r2SCAN run on Au2PbY2 (space group P42/mnm, #136), 197Au Mössbauer parameters finished: Mössbauer quadrupole splitting of gold = 1.28 mm/s, electric field gradient (EFG) V_zz at gold nuclei = 11.0 ×10²¹ V/m², asymmetry parameter η of the Au EFG tensor = 0.79
r2SCAN+rVV10 run on AuCa2Te (space group Cmcm, #63) finished: electric field gradient (EFG) V_zz at gold nuclei = 12.3 ×10²¹ V/m², asymmetry parameter η of the Au EFG tensor = 0.84, abs(C_Q) for Au = 163 MHz, highest pure quadrupole resonance frequency of gold = 90.4 MHz